- O2 Se2 V1 Y1 (P$\bar{4}$m2, no. 115): GGA-PBE mean atomic volume 20.4 A^3/atom